{"compound": "ruthenium monosilicide (RuSi)", "space_group": "Pm3̄m", "system": "additional atom of tin, on a Si site, having kicked out the Si atom", "method": "r2SCAN", "local magnetic moment on Sn [Bohr magnetons]": 0, "V_rel [Å^3]": 33.0, "nearest Sn–Ru separation [Å]": 2.64, "nearest Sn–Si separation [Å]": 2.77}